an m-Hf0.5Zr0.5O2 (-111) slab in vacuum (P21/c, 2 cation layers) (4 H2O adsorbed on each side of the slab per 44 Å² cell, alternating Hf and Zr cation planes) was studied in r2SCAN+rVV10 (remark: not checked against measurements), where its mean surface M–(μ_2-OH) distance equals 2.19 Å, its average net charge from Bader analysis of surface OH attached to 2 metal centers equals -0.70 e, its mean q_Bader of H2O at the surface (cation coordination number 0) equals -0.02 e, its average bond length d_avg between surface H2O and its 1 coordinating cation equals 2.35 Å and its ⟨q_Bader⟩ of μ_1-H2O at the surface equals 0.00 e.
an m-ZrO2 (-111) slab in vacuum (P21/c, 5 cation layers) (2 H2O adsorbed on each surface per 44 Å² cell) was studied in r2SCAN+rVV10 (remark: not checked against measurements), where its mean surface M–(μ_2-OH) distance equals 2.21 Å, its average net charge from Bader analysis of surface OH attached to 2 metal centers equals -0.70 e, its average bond length d_avg between surface H2O and its 1 coordinating cation equals 2.31 Å and its ⟨q_Bader⟩ of μ_1-H2O at the surface equals 0.01 e.